First-principles data

Crystal & Space group & System & Method & ΔEf [eV/atom] \\
\hline
Ga2AlInO6 & Cm, no. 8 & 1/1 SL & PBEsol & -2.14 \\